Computed values

r2SCAN predicts that a neutral Al vacancy (next to 1 As and 3 Sb) in InAl3AsSb3 in Amm2 (32-atom cell, from the pure elements) has a formation energy of 3.3 eV.
r2SCAN predicts that the Hf_Sc defect in Sc₂MnPd₉ in P4/mmm (1-in-4 replacement) has a lattice constant a of 3.954 Å, a lattice constant c of 11.86 Å, a mean distance from the doped site to its 12 nearest neighbours of 2.796 Å and a change in volume per atom of 0.174 %.
r2SCAN predicts that the Li_Al defect in Heusler NbRu₂Al (1-in-8 replacement) has a lattice constant a of 6.146 Å, a mean distance from the doped site to its 8 nearest neighbours of 2.674 Å and a change in volume per atom of -0.413 %.
LDA predicts that the Br_O defect in cubic MgO₂ (1-in-32 replacement) has a net spin moment of the cell of 1 μB and a largest spin moment on one atom of 0.579 μB.
r2SCAN predicts that W₃ReSe₈ in Imm2 has a density of states within about 0.4 eV of the Fermi level of 0.203 states/eV per atom.
PBEsol gives a neutral Ca-on-Ni antisite in CaNi4Al8 in C2/m (26-atom cell, from the pure elements) a formation energy of 4.5 eV.
PBEsol gives a neutral In vacancy in a sheet of InGeS3 (30-atom cell, from the pure elements) a formation energy of 1.7 eV.
HSE06 gives the Sb_Te defect (site 5 of 6) in Mg₃CdZn₂Te₆ in P1 (1-in-24 replacement) a calculated widest gap near the Fermi level of 1.238 eV, a calculated gap between filled and empty levels of 0.673 eV, a net spin moment of the cell of 1 μB and a largest spin moment on one atom of 0.302 μB.
r2SCAN gives the V_Mo⁰ defect (next to 6 Mo, 3 Ni and 3 Ru) in Mo₃Ru₂Ni in P-6m2 (54 atoms per supercell) a mean outward shift of the defect site's first shell of neighbours of -0.048 Å and a largest shift of a host atom of 0.075 Å.
r2SCAN+D4 gives a two-dimensional structure of CaSb₂F₁₂ in C2 (2L) an electron effective mass of 0.92 electron masses.
r2SCAN predicts that the (001) surface of Ra2GeO4 in I4/mmm (13.3 Å film) has a surface energy of 0.3 J/m².
MS0 predicts that the (11-20) face of RbNbCl₆ in R-3 (4.7 Å thick) has an ionization energy of 7.8 eV.
PET-OMat-S (machine-learned potential) predicts that IrRuPtNiSi4 in Ima2 has a volume of 13 Å³ per atom.
r2SCAN gives a neutral In vacancy (site 3 of 5) in Ba2AgIn7 in P-4m2 (30-atom cell) a mean outward shift of the defect site's first shell of neighbours of -0.071 Å and a largest shift of a host atom of 0.091 Å.
r2SCAN predicts that the Ni_Li defect in FrLiWO₄ in I-4 (1-in-4 replacement) has a net spin moment of the cell of 1 μB and a largest spin moment on one atom of 0.965 μB.
r2SCAN+rVV10 predicts that the Al_Ga defect in Hf₄FeGa in P4/mcc (1-in-4 replacement) (remark: doubtful: it includes the strain energy of another functional's geometry) has a substitution energy of 0.5 eV.
PBEsol gives the (101) surface of MoCu in P4/mmm (8.7 Å film) a work function of 5.0 eV.
LDA predicts that the (100) surface of BaPdCuSb2 in P4/nmm (4.7 Å film) has a work function of 3.7 eV.
HSE12+SOC predicts that the (11-20) face of Ni₂AuSn₂ in P3m1 (8.5 Å thick) has a calculated band gap of 0.0 eV.
r2SCAN gives Nb6Mn7 in R-3m (remark: without LO-TO splitting) a highest zone-center phonon of 300 cm⁻¹.
HSE06 gives the V_O⁰ defect (site 1 of 3) in SrGa₂O₄ in Ama2 (42 atoms per supercell) a mean outward shift of the defect site's first shell of neighbours of -0.299 Å and a largest shift of a host atom of 0.346 Å.
vdW-DF gives the Laᵢ⁰ defect in BaLaBi in I4/mmm (supercell size: 30 atoms, reference: pure elements) (remark: doubtful: it includes the strain energy of another functional's geometry) a formation energy of 2.7 eV.
PBEsol predicts that MnCo₂Bi₃S₆ in C2/m has an energy of mixing from MnBiS2 and CoBiS2 in the R-3m structure of 21.25 meV/atom, a Poisson's ratio (Hill average) of 0.410, a longitudinal speed of sound in a polycrystal of 3.993 km/s, a transverse speed of sound in a polycrystal of 1.558 km/s and an elastic Debye temperature of 195.2 K.
r2SCAN+SOC predicts that Mg₅In₂Ga in I4/mmm (remark: doubtful: it includes the strain energy of another functional's geometry) has a formation energy of -0.1 eV per atom.
MVS predicts that the Hf_Zr defect in Zr₂AgSe₄ in I4₁/amd (1-in-8 replacement) has a density of states within about 0.4 eV of the Fermi level of 0.432 states/eV per atom.
optPBE-vdW gives the (110) face of Ir₄Al in I4/m (8.5 Å thick) a work function of 5.4 eV.
r2SCAN+D3(BJ) gives the Sc_Ti defect in ZrTiSnS₆ in P3m1 (1-in-4 replacement) a substitution energy of -0.6 eV.
mBEEF predicts that the Hᵢ⁰ defect in BaIrSbO₆ in P312 (27 atoms per supercell) has a calculated widest gap near the Fermi level of 1.761 eV and a calculated gap between filled and empty levels of 0.081 eV.
OFR2 gives the Zr_V defect in V₂AlC MAX phase (1-in-16 replacement) (remark: doubtful: it includes the strain energy of another functional's geometry) a substitution energy of 0.5 eV.
PBEsol predicts that the (10-10) face of La₃RuIn in P6₃/mmc (13.0 Å thick) has a surface energy of 0.7 J/m².
rev-vdW-DF2 predicts that the Ir_W defect in WAs₂ in C2/m (1-in-12 replacement) has a substitution energy of 0.3 eV.
mBEEF gives the V_Si⁰ defect in Hf₂NbSiC₄ in Pmc2₁ (32 atoms per supercell) a density of states within about 0.4 eV of the Fermi level of 0.225 states/eV per atom.